Computed values

ScAl2Si2 in P-3m1 was studied in GGA-PBEsol, where its ρ equals 2.84 g/cm^3 and its DOS at the Fermi level equals 0.37 per eV per atom. rhombohedral scandium oxyiodide (ScOI) in R-3m was studied in optB86b-vdW, where its ρ equals 5.13 g/cm^3 and its decomposition energy ΔEd (compound minus competing phases) equals 78 meV/atom. monoclinic lithium aluminium sulfate (LiAl(SO4)2) in C2/m was studied in r²SCAN, where its ρ equals 2.90 g/cm^3 and its E_coh equals 4.82 eV atom⁻¹. Within r²SCAN, B20 rhodium monosilicide is found to have a ρ of 8.48 g/cm^3, a decomposition energy ΔEd (compound minus competing phases) of 39 meV/atom, an E_coh of 5.86 eV atom⁻¹ and a DOS at the Fermi level of 0.12 per eV per atom. In experiments on it, the density is 8.5 g/cm³ (B20, X-ray density). cubic Tb2Ca3Si3O12 in Ia-3d was studied in GGA-PBEsol, where its ρ equals 4.81 g/cm^3. zinc-blende copper monoiodide was studied in r2SCAN+rVV10, where its ρ equals 5.91 g/cm^3 and its E_coh equals 2.96 eV atom⁻¹. Experimentally, it has a density of 5.65 g/cm³ (zincblende) and a cohesive energy of 125 kcal/mol (thermochemical cycle). Within r2SCAN+rVV10, Li11Ge2Si2 in C2/m is found to have a ρ of 2.08 g/cm^3, an E_coh of 2.62 eV atom⁻¹ and a DOS at the Fermi level of 0.202 per eV per atom. monoclinic Sn2KS4 in C2/m was studied in r²SCAN, where its ρ equals 3.50 g/cm^3, its decomposition energy ΔEd (compound minus competing phases) equals 52 meV/atom, its E_coh equals 3.45 eV atom⁻¹ and its DOS at the Fermi level equals 0.33 per eV per atom. Within r²SCAN, cubic PdRhLiGe in F-43m is found to have a ρ of 9.20 g/cm^3, a decomposition energy ΔEd (compound minus competing phases) of 9 meV/atom, an E_coh of 4.37 eV atom⁻¹ and a DOS at the Fermi level of 0.38 per eV per atom. Within r²SCAN, TiGeO4 in Pnc2 is found to have a ρ of 5.28 g/cm^3 and an E_coh of 5.86 eV atom⁻¹. Within r²SCAN, orthorhombic BaNaBr3 in Cmcm is found to have a ρ of 4.13 g/cm^3, a decomposition energy ΔEd (compound minus competing phases) of 17 meV/atom and an E_coh of 3.66 eV atom⁻¹. Li2PdAu in Fm-3m was studied in r²SCAN, where its ρ equals 9.67 g/cm^3, its decomposition energy ΔEd (compound minus competing phases) equals 13 meV/atom, its E_coh equals 3.15 eV atom⁻¹ and its DOS at the Fermi level equals 0.22 per eV per atom. monoclinic ordered SbOI0.5Cl0.5 in Cm was studied in r2SCAN+rVV10, where its ρ equals 5.31 g/cm^3 and its E_coh equals 3.47 eV atom⁻¹. Within r²SCAN, hexagonal ordered CaMg1.5Cd0.5 in P63/mmc is found to have a ρ of 2.73 g/cm^3, a decomposition energy ΔEd (compound minus competing phases) of -13 meV/atom, an E_coh of 1.95 eV atom⁻¹ and a DOS at the Fermi level of 0.54 per eV per atom. Within r²SCAN, monoclinic TiGa2Ca3O8 in Pc is found to have a ρ of 4.37 g/cm^3, a decomposition energy ΔEd (compound minus competing phases) of 14 meV/atom and an E_coh of 5.73 eV atom⁻¹. Within r2SCAN+rVV10, tetragonal YbK2H2F2 in I4/mmm is found to have a ρ of 3.54 g/cm^3, a decomposition energy ΔEd (compound minus competing phases) of 108 meV/atom and an E_coh of 3.41 eV atom⁻¹. Within r²SCAN, BaSrNb2O6 in P4/mmm is found to have a ρ of 6.25 g/cm^3, a decomposition energy ΔEd (compound minus competing phases) of 2 meV/atom, an E_coh of 6.48 eV atom⁻¹ and a DOS at the Fermi level of 0.24 per eV per atom. tetragonal PaTlO4 in P-4m2 was studied in GGA-PBEsol, where its ρ equals 10.43 g/cm^3. trigonal AlPbIO6 in P312 was studied in r²SCAN, where its ρ equals 6.27 g/cm^3, its decomposition energy ΔEd (compound minus competing phases) equals -40 meV/atom and its E_coh equals 4.17 eV atom⁻¹. orthorhombic lead chloroiodide (PbICl) in Pnma was studied in r2SCAN+rVV10, where its ρ equals 6.79 g/cm^3, its decomposition energy ΔEd (compound minus competing phases) equals -6 meV/atom and its E_coh equals 3.06 eV atom⁻¹. Within r²SCAN, Cs2TlH2 in P4/nmm is found to have a ρ of 4.88 g/cm^3, a decomposition energy ΔEd (compound minus competing phases) of 78 meV/atom, an E_coh of 1.77 eV atom⁻¹ and a DOS at the Fermi level of 0.35 per eV per atom. Within r²SCAN, tetragonal Cd4CsP3 in P4/mmm is found to have a ρ of 5.32 g/cm^3, a decomposition energy ΔEd (compound minus competing phases) of -1 meV/atom and an E_coh of 2.19 eV atom⁻¹. tetragonal TiLiO2 in I41/amd was studied in GGA-PBEsol, where its ρ equals 4.25 g/cm^3 and its DOS at the Fermi level equals 0.29 per eV per atom. As measured, TiLiO2 (Fm-3m) has a density of 3.8 g/cm³ (powder, cubic, disordered Li and Ti). orthorhombic cesium dibromoiodate(I) (CsIBr2) in Cmcm was studied in r2SCAN+rVV10, where its ρ equals 4.26 g/cm^3, its decomposition energy ΔEd (compound minus competing phases) equals 52 meV/atom and its E_coh equals 2.38 eV atom⁻¹. When CsIBr2 (phase not stated) is measured, the density is 4.25 g/cm³ (orthorhombic). Within r²SCAN, cubic RuTh in Pm-3m is found to have a ρ of 12.37 g/cm^3, an E_coh of 6.45 eV atom⁻¹ and a DOS at the Fermi level of 0.311 per eV per atom. Within r2SCAN+rVV10, trigonal Cu3CsS2 in P-3m1 is found to have a ρ of 4.10 g/cm^3, a decomposition energy ΔEd (compound minus competing phases) of 14 meV/atom and an E_coh of 3.80 eV atom⁻¹. Within r²SCAN, orthorhombic CdHgAsBr in I212121 is found to have a ρ of 5.90 g/cm^3, a decomposition energy ΔEd (compound minus competing phases) of 67 meV/atom and an E_coh of 1.83 eV atom⁻¹. Within r2SCAN+rVV10, rhombohedral Pb8AgCs6 in R-3 is found to have a ρ of 6.08 g/cm^3, a decomposition energy ΔEd (compound minus competing phases) of 64 meV/atom, an E_coh of 2.46 eV atom⁻¹ and a DOS at the Fermi level of 0.65 per eV per atom. cubic Ni3TiH4 in Pm-3m was studied in r²SCAN, where its ρ equals 6.89 g/cm^3, its decomposition energy ΔEd (compound minus competing phases) equals 105 meV/atom, its E_coh equals 3.63 eV atom⁻¹ and its DOS at the Fermi level equals 0.23 per eV per atom. Within r2SCAN+rVV10, orthorhombic Th2TlTe6 in Immm is found to have a ρ of 7.59 g/cm^3, a decomposition energy ΔEd (compound minus competing phases) of -24 meV/atom, an E_coh of 4.44 eV atom⁻¹ and a DOS at the Fermi level of 0.09 per eV per atom. Within r²SCAN, HfZrF8 in P-4 is found to have a ρ of 6.44 g/cm^3 and an E_coh of 5.91 eV atom⁻¹. trigonal Zn2Cu2Sr3Sb4 in P-3m1 was studied in r²SCAN, where its ρ equals 5.72 g/cm^3, its decomposition energy ΔEd (compound minus competing phases) equals -2 meV/atom, its E_coh equals 3.12 eV atom⁻¹ and its DOS at the Fermi level equals 0.02 per eV per atom.